Formula & System & Method & Remark & Bader charge of Ta (ground state) [e] & Bader charge of Ta (with the core hole, counting its charge) [e] \\
\hline
pristine Ta(110) & surface Ta atom (bonded to 10 Ta, and to W and 2 Cl of the adsorbate; level with the adsorbate-free surface's top heavy atom) beside the adsorbed product of the step WCl4* → WCl3* + Cl* (earlier: WCl5 dissociates at its bond to Cl), adsorbate coverage of 0.81 per nm² & r2SCAN on r2SCAN+rVV10 geometries & the product may have lower forms & 0.31 & -0.41 \\